Q: What does r²SCAN+rVV10 give for intermetallic ZrRuNiIn [No. 216]?
A: The N(E) within ~0.2 eV of E_F is 0.721 states/eV per atom, the average Fermi velocity is 3.674 10⁵ m/s, the ħω_p (directional average) is 4.402 eV and the directionally averaged resistivity–mean free path product is 10.12 10⁻¹⁶ Ω m².

Task: estimate the optB86b-vdW result for Nb2Hf2CN3 [No. 164].
Answer: N(E) within ~0.2 eV of E_F 0.327 states/eV per atom

Q: What does DFT-LDA give for iron cobalt germanide (FeCo4Ge3) [No. 123]?
A: The N(E) within ~0.2 eV of E_F is 1.032 states/eV per atom, the spin polarisation of the electronic states near the Fermi level is -49.39 % and the maximum site-projected spin moment is 2.688 μ_B.

Task: estimate the HSE result for lanthanum copper silicide (LaCu2Si3) [No. 191].
Answer: N(E) within ~0.2 eV of E_F 0.236 states/eV per atom, G_VRH 47.96 GPa, Young's modulus (Voigt–Reuss–Hill average) 125.3 GPa, elastic modulus C11 165.4 GPa, elastic modulus C12 83.32 GPa and elastic modulus C13 63.07 GPa

Q: What does WC give for yttrium aluminum germanide (YAl2Ge2) [No. 164]?
A: The N(E) within ~0.2 eV of E_F is 0.319 states/eV per atom.

Q: What does HSE give for Al2In3N2As3 [No. 160]?
A: The N(E) within ~0.2 eV of E_F is 0.058 states/eV per atom.

Q: What does r²SCAN give for intermetallic NiCuIn4 [No. 123]?
A: The N(E) within ~0.2 eV of E_F is 0.338 states/eV per atom.

Q: What does r²SCAN+SOC give for intermetallic V3PdCu [No. 107]?
A: The N(E) within ~0.2 eV of E_F is 0.830 states/eV per atom.

Q: What does r²SCAN give for intermetallic Ni2In [No. 227]?
A: The N(E) within ~0.2 eV of E_F is 1.199 states/eV per atom.

Task: estimate the mBEEF result for FePdOTe [No. 129] (at 4.5 GPa) (remark: doubtful: it relaxed to a cell whose proportions differ from the given one's by over 8%).
Answer: N(E) within ~0.2 eV of E_F 0.444 states/eV per atom, spin polarisation of the electronic states near the Fermi level -34.74 % and maximum site-projected spin moment 3.826 μ_B

Task: estimate the r²SCAN result for ZrMoW4 [F-43m].
Answer: N(E) within ~0.2 eV of E_F 1.020 states/eV per atom, ħω_p (directional average) 3.807 eV and directionally averaged resistivity–mean free path product 12.00 10⁻¹⁶ Ω m²

Task: estimate the r²SCAN+SOC result for intermetallic TiWPtAl3 [No. 38].
Answer: N(E) within ~0.2 eV of E_F 0.340 states/eV per atom

Q: What does r²SCAN give for intermetallic V2WRu [No. 225] (at 3 GPa)?
A: The N(E) within ~0.2 eV of E_F is 0.465 states/eV per atom and the average Fermi velocity is 3.367 10⁵ m/s.

Task: estimate the r²SCAN result for intermetallic CaPtAl3 [No. 107].
Answer: N(E) within ~0.2 eV of E_F 0.397 states/eV per atom, ħω_p (directional average) 5.894 eV, Drude ħω_p (ab-plane component) 5.860 eV, c-axis unscreened plasma energy 5.961 eV, directionally averaged resistivity–mean free path product 11.78 10⁻¹⁶ Ω m² and bulk resistivity × MFP, basal plane 11.37 10⁻¹⁶ Ω m²

Task: estimate the HSE12 result for Pd2SrSiAs [No. 107].
Answer: N(E) within ~0.2 eV of E_F 0.316 states/eV per atom, G_VRH 48.60 GPa, Young's modulus (Voigt–Reuss–Hill average) 125.8 GPa, elastic modulus C11 173.3 GPa, elastic modulus C12 48.29 GPa and elastic modulus C13 78.03 GPa

Q: What does GGA-PBEsol give for LaReSi2 [Cmcm]?
A: The N(E) within ~0.2 eV of E_F is 0.570 states/eV per atom, the G_VRH is 59.47 GPa, the Young's modulus (Voigt–Reuss–Hill average) is 153.6 GPa, the ν (Hill average) is 0.291, the longitudinal wave velocity of the polycrystalline aggregate is 4.919 km s⁻¹ and the transverse elastic wave velocity in the polycrystal is 2.670 km s⁻¹.